Simulation summary

BiSb3Se6 in Cm, #8, nanosheet, layer count 1
functional: r2SCAN+D3(BJ)
formation energy: -0.26 eV per atom

1T-niobium diselenide in P-3m1, #164
functional: LDA
remark: doubtful: it includes the strain energy of another functional's geometry
formation energy: -0.87 eV per atom

TiVO4 in P-421m, #113
functional: PW91
remark: doubtful: it includes the strain energy of another functional's geometry
formation energy: -2.81 eV per atom

TaTi3O8 in Pmmm, #47
functional: LAK
remark: doubtful: it includes the strain energy of another functional's geometry
formation energy: -3.30 eV per atom

Cd5HgS5Se in P31m
functional: rSCAN
remark: doubtful: it includes the strain energy of another functional's geometry
formation energy: -0.71 eV per atom

α-silicon nitride
functional: MACE-MPA-0 (machine-learned potential)
formation energy: -1.16 eV per atom
measured: formation enthalpy -1.227 eV/atom (α)

In2Al2PSb3 in Pmm2, #25
functional: GGA-PBEsol
formation energy: -0.13 eV per atom

HfNbZrTiO8 in I-4
functional: GGA-PBE
formation energy: -3.09 eV per atom

HgZn2Te3 in P3m1, #156
functional: LDA
remark: doubtful: it includes the strain energy of another functional's geometry
formation energy: -0.29 eV per atom

WMoO6 in Pm, #6
functional: rev-vdW-DF2
remark: doubtful: it includes the strain energy of another functional's geometry
formation energy: -2.15 eV per atom

CuSnO2 in P4mm, #99, nanosheet, layer count 1
functional: PBE+D3(BJ)
formation energy: -0.70 eV per atom

CsRb3Au4 in P4/mmm, #123
functional: AM05
formation energy: -0.10 eV per atom

ScGe2SbTe5 in P3m1, #156
functional: MS2
remark: doubtful: it includes the strain energy of another functional's geometry
formation energy: -0.41 eV per atom

In3PAsSb in Cm, #8
functional: PBEsol+D3
remark: doubtful: it includes the strain energy of another functional's geometry
formation energy: -0.15 eV per atom

Pb3SeTe2 in P-3m1
functional: LDA
remark: doubtful: it includes the strain energy of another functional's geometry
formation energy: -0.40 eV per atom

Li2GaAlO4 in C2221
functional: PBE+D3(BJ)
remark: doubtful: it includes the strain energy of another functional's geometry
formation energy: -2.43 eV per atom